DFT results

c-elemental silicon, point defect Ge_i, charge +1, spin 1/2, about C3v symmetry, nucleus: Si with 4 Si at 2.38 to 2.40 Å and 1 Ge at 2.71 Å, 2.71 Å from the atom with the most spin
functional: HSE06 hybrid DFT
remark: this charge is never the stable one; probably depends on the cell's size
net unpaired spin inside the atomic Voronoi polyhedron: 0.023 electrons
s-projected spin magnetization within the atom's PAW sphere: 0.013 electrons
p-orbital spin population in the atom's PAW sphere: -0.001 electrons
atomic d spin population ρd (PAW sphere): 0.003 electrons